Formula; Space group; Method; Atomic volume [Å3/atom]
Na5InTe3; P21/c; r²SCAN+rVV10; 30.8
Si2O3Te; P2_1; r²SCAN+rVV10; 18.4
Tb2C2Te; C2/c; r2SCAN; 20.3
Cs2YCuP2; P-4m2; r²SCAN+rVV10; 28.7
Tl4CaU3O12; Im-3m; r2SCAN; 16.3
Sr15W8PoO40; P1; r2SCAN; 14.0
Zn16Sn15TeO48; R3; r²SCANh; 11.2
Na3Sr2SbO6; Fddd; r2SCAN; 13.8